r2SCAN+rVV10 shifted to the HSE06 gap gives C2H4Li2N2O6S (P21/c) an onset of direct absorption at 1 per μm of 4.97 eV, a computed onset above band gap of 0.06 eV, an onset of direct absorption at 10 per μm of 5.21 eV, a direct absorption at 589 nm of 0.00 per μm and an efficiency of an ideal solar cell 0.5 μm thick by direct absorption of 0.0 %.